Simulation summary

Calculations on the short-circuited Ru(0001)/Pca2_1-ZrO2(111)/Ru(0001) heterostructure (6 cation planes thick, hcp Ru strained to fit the film, abrupt single-domain model, polarization counted from cubic fluorite, with 1/2 H added for each outermost cation at its top interface, polarized away from the top interface) with PBEsol with a finer k-mesh on r²SCAN+rVV10 geometries (remark: not checked against measurements; includes any change in the interface's reconstruction) yield an energy of hydrogenating the interface from its stoichiometric state, referenced to H2 at 0 K, uncorrected of -0.32 eV per H added.
Calculations on a shorted capacitor of polar (Pca21) ZrO2 (001) between Mo(110) electrodes (8 cation planes thick, bcc Mo strained to fit the film, abrupt single-domain model, polarization counted from cubic fluorite, with 1/2 H added for each outermost cation at its top interface, polarized toward the top interface) with PBEsol on r²SCAN+rVV10 geometries (remark: not checked against measurements; includes any change in the interface's reconstruction) yield an energy of hydrogenating the interface from its stoichiometric state, referenced to H2 at 0 K, uncorrected of -0.71 eV per H added.